First-principles data

r2SCAN+rVV10 gives a Si atom (in Cl2HSi; bonded to H and 2 Cl, and to O of the surface) of reacted SiHCl3 (split into Cl2HSi (on Ga and O) and Cl (on Ga)) on bare β-Ga2O3(010) (coverage 0.73 per nm²) (remark: the surface is metastable, as it has a lower form; other products may be lower) a length of the Si–H bond of 1.47 Å, a shortest Si–Cl bond of 2.03 Å, a d_max(Si–Cl) of 2.11 Å, a bond length between adsorbate Si and surface O of 1.61 Å and a vertical offset Δz from the highest non-H atom of the pre-adsorption surface of 1.8 Å.